Calculations on the initial uptake of (cyclopentadienyl)tris(dimethylamido)hafnium after the inhibitor 1,3-dimethylimidazol-2-ylidene (100 Pa; a layer with a one-molecule gap in each cell wherever it stays, which leaves SiO2 with none) on bare W(110) versus amorphous SiO2 with 4.1 OH per nm² (precursor at 10 Pa) with transition-state theory on r2SCAN+rVV10 (no better than guessing on published processes) (remark: this method missed its lab check on sticking probabilities; first steps on ideal surfaces, not a film's selectivity; one patch of a glass that a learned potential made; the slab has a lower form; this approach missed its lab check on selectivity; uptake on SiO2 may be too high; uptake on W(110) is rough) yield a log10 of the W(110)/SiO2 uptake rate ratio at 150 °C of -0.4, a log10 of the W(110)/SiO2 uptake rate ratio at 250 °C of -2.3 and a log10 of the W(110)/SiO2 uptake rate ratio at 350 °C of -3.6.